Simulation summary

VIr3 intermetallic (P6_3/mmc) was studied in r2SCAN, where its calculated E_gap with SO coupling equals 0.00 eV.